Computed values

crystal & symmetry & functional & remark & InGa4Al3As8–InGa4Al3Sb8 mixing energy (Pm endmembers as reference) [meV atom⁻¹] \\
\hline
monoclinic InGa4Al3Sb4As4 & Pm, #6 & PBEsol+D3(BJ) & doubtful: it includes the strain energy of another functional's geometry & 28.77 \\